InGa2P3 (space group No. 186) by r²SCAN+SOC => formation energy -0.43 eV atom⁻¹
Ta3HfW2 (space group P4/mmm) by HSE06 => formation energy 0.00 eV atom⁻¹
Ca2Pd2Mg (space group No. 71) by vdW-DF-cx (remark: doubtful: it includes the strain energy of another functional's geometry) => formation energy -0.63 eV atom⁻¹
RhAsS (space group No. 198) by MS-B86bl => formation energy -0.61 eV atom⁻¹
SnZn4Te5 (space group No. 156) by r2SCAN => formation energy -0.43 eV atom⁻¹
Hf6Nb2VIn3 (space group No. 65) by HSE06 (remark: doubtful) => formation energy -0.22 eV atom⁻¹
BaMgTe2 (space group No. 160) by r2SCAN => formation energy -1.45 eV atom⁻¹
Ta2Nb4C3 (space group No. 156) by SevenNet-0 (machine-learned potential) => formation energy -0.56 eV atom⁻¹
SrAl2S4 (strontium thioaluminate) (space group No. 97) by MACE-MPA-0+D3(BJ) (machine-learned potential) => formation energy -1.56 eV atom⁻¹
ZrTiN2 (space group No. 187) by LDA => formation energy -2.07 eV atom⁻¹
HfRhSi2 (space group No. 31) by HSE06 => formation energy -0.85 eV atom⁻¹
MnAu2Ga (space group No. 225) by r2SCAN => formation energy -0.23 eV atom⁻¹
Ga7P5As2 (space group No. 160) by SevenNet-l3i5+D3(BJ) (machine-learned potential) => formation energy -0.37 eV atom⁻¹
MgYAu2 (space group No. 225) by SCAN => formation energy -1.00 eV atom⁻¹
Na2CdSiSe4 (space group No. 82) by r²SCAN-L => formation energy -0.87 eV atom⁻¹
YZnAsO (space group No. 129) by MACE-MPA-0 (machine-learned potential) => formation energy -1.87 eV atom⁻¹
Mg3Zn2Se2Te3 (space group No. 44) by r2SCAN => formation energy -0.95 eV atom⁻¹
Zr2InN (space group No. 166) by LDA => formation energy -1.33 eV atom⁻¹
MgB2SeS3 (space group No. 8) by PBEsol => formation energy -0.59 eV atom⁻¹
Be2Zr (space group No. 191) by PBEsol => formation energy -0.16 eV atom⁻¹
Cd3HgSb4P4 (space group No. 160) by r2SCAN => formation energy 0.16 eV atom⁻¹
MgGa2Se4 (space group P-42m) by LDA => formation energy -0.75 eV atom⁻¹
AlSbAs2 (space group No. 8) by PBEsol+SOC (remark: doubtful: it includes the strain energy of another functional's geometry) => formation energy -0.09 eV atom⁻¹
ScAgTe2 (space group P-421m) by PBEsol => formation energy -0.78 eV atom⁻¹
Sc3BiSbTe (space group No. 15) by BEEF-vdW => formation energy -0.88 eV atom⁻¹
Y2Ag2Ga (space group No. 65) by TM (remark: doubtful: it includes the strain energy of another functional's geometry) => formation energy -0.36 eV atom⁻¹
Ag2GaBSe4 (space group No. 82) by WC (remark: doubtful: it includes the strain energy of another functional's geometry) => formation energy -0.23 eV atom⁻¹
Mg6ZnSe3Te4 (space group No. 160) by r2SCAN => formation energy -1.13 eV atom⁻¹
AuIn (space group P-1) by PBEsol+D3(BJ) => formation energy -0.17 eV atom⁻¹ [lab value: AuIn (phase not stated): formation enthalpy -10.8 kcal/mol (298.15 K)]
Na2Be2AsP (space group Imma) by r²SCAN-L => formation energy -0.51 eV atom⁻¹
BaMnSn (space group No. 129) by r2SCAN => formation energy -0.55 eV atom⁻¹
InAlBAs3 (space group No. 156) by PBEsol => formation energy 0.05 eV atom⁻¹